First-principles data

| Formula | Space group | Theory | Remark | Debye temperature (elastic) [K] |
|---|---|---|---|---|
| SrCaNCl | R$\bar{3}$m | PET-MAD-S 1.6 (machine-learned potential) | - | 390.0 |
| PbHfO$_3$ | P2$_1$/m | DFT (PBEsol) | - | 308.1 |
| CsKTl$_2$O$_2$ | Cm | DFT (PBEsol) | - | 147.6 |
| PtAu$_3$ | P4/mmm | r2SCAN meta-GGA | - | 150.5 |
| SrPdO3 | P6322 | DFT (PBEsol) | - | 378.8 |
| NaGaIn$_2$Br$_6$ | R$\bar{3}$ | DFT (PBEsol) | - | 114.7 |
| Tl$_4$SSe | C2/m | r²SCAN+rVV10 | - | 113.6 |
| Sr$_4$SbAs$_3$H$_4$ | Cm | SevenNet-0+D3(BJ) (machine-learned potential) | doubtful: it relaxed to a cell whose proportions differ from the given one's by over 8% | 212.8 |